Calculated properties

- a-InGaZnO (In:Ga:Zn = 1:4:1), O atom (bonded to 2 In and 2 Zn; to 2 In and 1 Zn without the defect; 2.82 Å from the defect) at interstitial H (charge -1; as a hydroxyl; nearest metals Zn at 2.4 Å, Ga at 2.5 Å, Zn at 2.6 Å, Ga at 2.6 Å and In at 3.1 Å): DFT-r2SCAN (remark: not checked against measurements; a learned potential made the glass; metals trap two of the electrons, and in HSE06 such forms are almost never as stable as charge +1; includes a lasting rearrangement of the glass; without the cell's charged background, about 0.2 eV higher per unit of positive charge; with the core hole its sign may differ) initial-state chemical shift of the O 1s binding energy from its mean in the defect-free film 0.06 eV, change in the atom's initial-state O 1s binding energy on introducing the defect 0.42 eV
- nickel trialuminide (Pnma, No. 62), cementite-type structure, axes c < a < b, in tension along [010], other stresses relaxed: DFT-r2SCAN (remark: past the first instability in r2SCAN) minimum eigenvalue of the acoustic tensor at 12.5% tensile strain -6.3 GPa
- SiH3Cl* scission to SiH3* + Cl* on Si-terminated Mo3Si (110) precovered by 8.9 Cl nm⁻², 1.35 nm² cell: harmonic transition-state theory on r2SCAN+rVV10//rev-vdW-DF2 (remark: the same calculation in rev-vdW-DF2 missed its lab check on clean surfaces' barriers; the layer rearranges into a higher form than its reference, and a lower one may exist; the saddle has no imaginary mode on a rigid slab; DFT didn't follow the whole path) log10 of the reverse rate coefficient in s⁻¹ per surface site at 300 °C, for unit coverages of the reacting species 3.3
- α-alumina, Si(Al)-Si(Al), charge +1, spin 1/2, about C1 symmetry, nucleus: Si with 6 O at 1.70 to 1.89 Å, part of the defect, 3.77 Å from the atom with the most spin: DD-PBE0 on HSE06 geometries (remark: this charge is never the stable one; the isotropic part lacks core polarization) isotropic part of the ²⁹Si hyperfine tensor -25.6 MHz, ²⁹Si dipolar hyperfine coupling T (A∥ = a_iso + 2T) -1.18 MHz
- short-circuited W(110)/Pca2_1-ZrO2(001)/W(110) heterostructure, 8 cation planes thick, bcc W strained to fit the film, abrupt single-domain model, polarization counted from cubic fluorite, with 1/2 F added for each outermost cation at its top interface, polarized toward the top interface: RPBE on r2SCAN+rVV10 geometries (remark: not checked against measurements) change in conduction band offset at the top electrode relative to the stoichiometric interface -0.17 eV
- aluminum nitride, Ta(Al), neutral, 2 unpaired electrons: r2SCAN + T-matrix (remark: not checked against measurements; leaves out scattering by the defect's spin or reorientation) lowest resonance frequency of phonon scattering from scattering phase shifts, sharp and broad resonances alike 2.7 THz
- an extra Sb atom in amorphous Ta50Si20N30, relaxed from the largest voids, mean over sites: PBEsol on r2SCAN geometries (remark: the same calculation in r2SCAN missed its lab check; a learned potential made the glass; other atoms move most in some hops; single hops understate the barrier to diffusion) lowest barrier for a single hop 1.79 eV
- vapor-phase ligand metathesis of Pt(CH3)F5 with Al(CH3)3 giving Pt(CH3)2F4 and Al(CH3)2F: ωB97M-V//ωB97X-D3(BJ) (remark: not checked against measurements; a species has a lower, rearranged form; a lower saddle may exist; strong spin-orbit coupling is left out; a species is a high-lying triplet, not what would really form) ΔH‡(298 K) relative to separated reactants on the triplet surface -321.6 kJ/mol
- amorphous Ga-Zn oxide (Ga:Zn = 2:1), O atom (bonded to 3 Ga and 1 Zn; 2.88 Å from the defect) at interstitial H (charge +1; as a hydroxyl; nearest metals Ga at 2.4 Å, Ga at 2.4 Å, Ga at 2.6 Å, Ga at 2.9 Å and Ga at 2.9 Å): HSE06 on r2SCAN geometries (remark: such values missed their lab check; a learned potential made the glass; includes a lasting rearrangement of the glass) ¹⁷O quadrupolar coupling constant C_Q -3.18 MHz
- Ge4Se3S (P-1, No. 2), Ru(i), an ordered alloy: r2SCAN+rVV10 (remark: this charge state isn't settled) nearest-neighbor Ru-Ge distance (charge state 0) 2.35 Å
- hafnon (hafnium silicate), Ge(Hf), charge +1, spin 1/2, about C1 symmetry, nucleus: Ge with 6 O at 1.89 to 2.01 Å, part of the defect, 2.91 Å from the atom with the most spin: DD-PBE0 on HSE06 geometries (remark: the sign means little, as η is near 1) CQ(⁷³Ge) -25.1 MHz
- reaction Al(C2H5)2(EtCp)* → Al(C2H5)(EtCp)* + C2H5* on Al-terminated Ni2Al3(10-11): rev-vdW-DF2 length of the breaking Al-C bond in the transition state 3.59 Å, abs(ν_imag) at the TS, rigid slab 26 cm⁻¹, net Bader charge of the adsorbate at the transition state -2.34 e, zero-point energy correction to the forward activation energy -0.07 eV
- free-standing (101) slab of tetragonal (P42/nmc) Hf0.5Zr0.5O2 with 3 cation layers, indexed on a 3.6 × 3.6 × 5.2 Å cell, Hf and Zr in alternate planes, with 4 × (O replaced by 2 F) on each face per 45 Å² cell: HSE06 on r2SCAN+rVV10 geometries (remark: not checked against measurements; it may have no barrier to the lower form; only metastable) surface energy per unit area (mean of both faces, relative to the crystal and free HF and H2O at 0 K) -0.61 J/m², energy with respect to the bulk monoclinic (P21/c) phase and isolated HF and H2O molecules at 0 K -162.8 meV per cation, magnitude of the vacuum potential step across the slab 0.06 eV
- amorphous indium-zinc oxide (1:2 In:Zn), O atom (bonded to 2 In and 2 Zn; 3.70 Å from the defect) at an O vacancy with one H 4.2 Å away (charge -1; as H on metal; the missing O was bonded to 2 In and 2 Zn; the metals nearest to the vacant site are In at 1.6 Å, Zn at 2.0 Å, Zn at 2.5 Å, In at 3.1 Å and Zn at 3.3 Å): LAK on r2SCAN geometries (remark: such values missed their lab check; a learned potential made the glass; it may ionize in a larger cell; metals trap two of the electrons, and in HSE06 such forms are almost never as stable as charge +1) ¹⁷O quadrupolar coupling constant C_Q 2.14 MHz
- non-centrosymmetric orthorhombic HfO2 (Pca2_1) with a cation-site La fraction of 12.5%, a compensating O-site vacancy fraction of 3.12% and the dopants filling neighbouring cation sheets one at a time perpendicular to the a direction, stress-free, Hf28La4O62 cell, uniform polarization reversal with the polar and spacer layers swapping roles: r2SCAN+rVV10 mean anion displacement between the two polarization states, relative to the cations 0.497 Å, effective charge of an anion over its travel -1.96 e
- [Y(C2O4)2(H2O)4]- (solvent: water), dodecahedral, singlet, ligand bound by 4 carboxyl O; ligand, in any protonation state: oxalate: B3LYP-D4/C-PCM with no outer waters maximum harmonic vibrational wavenumber 3838 cm⁻¹
- gallium phosphide, P(Ga), charge -1, spin 1/2, about C3v symmetry, nucleus: Ga with 4 P at 2.35 to 2.36 Å, 6.93 Å from the atom with the most spin, mean of 3 alike: PBEsol on HSE06 geometries (remark: rough, as it's sensitive to the k-mesh; the isotropic part lacks core polarization) gallium-69 contact hyperfine constant 27.8 MHz, axial hyperfine coupling constant b of ⁶⁹Ga (with A∥ = a + 2b) 1.16 MHz
- pristine Mo(110), O atom (bonded to C and Si, and to Mo of the surface; one of 3 alike) of intact adsorbed Si(nPr)(OMe)3, coverage 0.65 per nm²: PBEsol ΔSCF on r2SCAN+rVV10 geometries (remark: not checked against measurements; at best metastable, as a reacted form is lower) core-level O 1s binding-energy shift (relative to O bonded to C and Si in gaseous Si(nPr)(OMe)3, after adding the adsorbate-free surface's work function) 0.34 eV
- wurtzite ZnS doped with 16.7% Ca on the cation sites, stress-free, one quasi-random Zn40Ca8S48 cell, uniform polarization reversal through the layered hexagonal structure: DFT-PBEsol (remark: not checked against measurements) polarization switching barrier 230.0 meV per formula unit, total energy change on polarization reversal with the dopant configuration frozen 1.0 meV per formula unit, spontaneous polarisation along c, taken as half the switched charge 57.6 μC/cm²
- the aqueous oxidation of the Si-H bond of Si(SiH3)2F-H (a cluster model of silicon) by ClO⁻, 3 further explicit waters, etchant at 1 mol/L, multistep oxidation: DLPNO-CCSD(T)/CBS//B3LYP-D4 plus ωB97M-V/SMD solvation (remark: this method missed its lab check; the change with temperature is unreliable; only the oxidant's O transfer was searched, and its Cl transfer may be much faster) decadic logarithm of the Eyring–Polanyi rate per bond in s⁻¹ at 80 °C with etchant at 1 mol dm⁻³ 4.0
- Ia-3 In2O3 with 4.8×10²⁰ Nb atoms/cm³ occupying 1.56% of the In positions, periodic array of neutral dopants, site beside 6 O, at the undoped r2SCAN lattice, site symmetry 2, no spin-orbit coupling: LAK on r2SCAN geometries (remark: not checked against measurements) host-core-aligned shift of the valence band maximum (VBM) with doping -0.033 eV, Bloch character retained by the valence band edge 92 %, Nb-projected weight of the valence-band edge 0.0 %, ΔEC on doping (host-core aligned) 0.003 eV, Bloch character retained by the conduction band edge 99 %, Nb character at the bottom of the conduction band 0.3 %
- O dangling bond (backed by one Si) with added OH near the interface of SiO2 on Si(001) (model 2), 3.8 Å into the amorphous SiO2 from interface 2: HISS (remark: one site in one model; its depth differs with its charge; the site was built around H, so may be tight; a lower structure may be missing; not checked against measurements) binding energy (positive if bound) relative to a free OH radical, Fermi level at the VBM of Si 1.81 eV, binding energy of OH relative to the free radical (positive = bound), Fermi energy at the Si gap centre 1.11 eV, Eb relative to an isolated OH radical (positive if bound), EF at the conduction-band minimum of Si 0.40 eV
- A-type lanthanum oxide, H(i)-Al(La), charge +1, atom: O with 1 H at 0.98 Å and 5 La at 2.60 to 2.82 Å, 1.0 Å from the defect: PBEsol ΔSCF on r2SCAN geometries (remark: such values missed their lab check) ΔEB(O 1s) relative to the same site in the perfect lattice 2.39 eV, O 1s binding energy minus its site-averaged value in the defect-free lattice 2.13 eV
- La-doped, O-deficient tetragonal ZrO2 (P42/nmc) with La on 6.25% of cation sites and compensating vacancies on 1.56% of O sites, clamped to the polar phase's (111) plane at -2% biaxial strain, in its own lowest orientation, one quasi-random Zr30La2O63 cell: HSE06 on r2SCAN+rVV10 geometries (remark: not checked against measurements) ΔE_HOMO relative to the polar Pca2_1 film, aligned at the anions -0.07 eV, CBM relative to the polar Pca21 film's CBM, anion-aligned 0.37 eV
- O_i at the a-SiO2/a-InGaZnO4 interface (model no. 2), 5.1 Å into the amorphous SiO2 from interface 1, bonded to 2 Si at charge 0: DFT-HSE06 (remark: one site in one model; shallow levels aren't counted; the defect moves or rebonds away from this site) most stable charge state over the full EF range of the a-InGaZnO4 bandgap 0.00 e
- the reaction Cu(dmap)* → Cu* + dmap* on Al/Cu-terminated θ-CuAl2(101), dmap: 1-dimethylamino-2-propoxide: rev-vdW-DF2 (remark: this method missed its lab check) activation energy from the adsorbed reactant 0.39 eV
- 4H-SiC (P63mc), Cd on Si's site, 4H polytype, charge +1, spin 3/2, on the hexagonal site of Si, about C3v symmetry, nucleus: C with 4 Si at 1.88 to 1.89 Å, 2.88 Å from the atom with the most spin, mean of 3 alike, the lower in isotropic coupling's size of 2 such: r2SCAN on HSE06 geometries spin density integrated over the atom's Voronoi cell 0.046 electrons
- gaseous GeCl4(PMe3), name: tetrachloro(trimethylphosphine)germanium: G0W0@ωB97X-D3(BJ)//ωB97X-D3(BJ) (remark: not checked against measurements) vertical ionization energy from occupied level 14 (counted from the HOMO, degenerate levels as one) 23.6 eV, vertical ionization energy from occupied level 15 (counted from the HOMO, degenerate levels as one) 23.8 eV, vertical ionization energy from occupied level 16 (counted from the HOMO, degenerate levels as one) 24.5 eV, vertical ionization energy from occupied level 17 (counted from the HOMO, degenerate levels as one) 25.3 eV, vertical ionization energy from occupied level 18 (counted from the HOMO, degenerate levels as one) 25.8 eV
- a-InGaZnO (In:Ga:Zn = 2:3:1), Ga atom (bonded to 5 O; 3.31 Å from the defect) at interstitial H (charge -1; as H on metal; nearest metals Zn at 1.7 Å, Ga at 2.0 Å, In at 2.2 Å, In at 2.3 Å and Zn at 2.9 Å): DFT-r2SCAN (remark: not checked against measurements; a learned potential made the glass; usually not the lowest form at this charge; without the cell's charged background, about 0.2 eV higher per unit of positive charge; with the core hole its sign may differ) initial-state chemical shift of the Ga 1s binding energy from its mean in the defect-free film -0.35 eV, change in the atom's initial-state Ga 1s binding energy on introducing the defect -0.03 eV
- a-InGaZnO (In:Ga:Zn = 10:1:1), O atom (neighbours Ga at 1.91 Å (which has 4 O), In at 2.11 Å (5 O), In at 2.26 Å (6 O), In at 2.30 Å (6 O)), defect-free, quenched sample 6, 1 eV broadening, energy scale calibrated to ZnO's measured peak: r2SCAN with half a core hole (remark: such values missed their lab check; a learned potential made the glass) O K-edge absorption onset at a cross section of 0.25 Mb 532.02 eV, normalized first moment of the O K-edge XAS spectrum over 528–548 eV 538.61 eV, X-ray absorption peak energy Ep (O K edge, 1st of 2 peaks) 534.0 eV, O K-edge absorption peak energy (2nd of 2 peaks) 537.7 eV
- gaseous Sb(SiH3)2, name: bis(silyl)antimony: binary-encounter-Bethe (BEB) theory on G0W0 levels//ωB97X-D3(BJ) (remark: not checked against measurements) electron impact energy at maximum σ_ion 53 eV
- OsAl (Pm-3m, No. 221), free-standing [100] nanowire (d = 0.59 nm), 6 atoms per repeat, as Al3Os3: DFT-r2SCAN (remark: not checked against measurements; magnetic here, unlike the bulk, perhaps spuriously) energy per atom relative to the bulk crystal at 0 K 1.743 eV/atom, (E − E_bulk)/A at 0 K (A the nominal surface area) 3.04 J/m²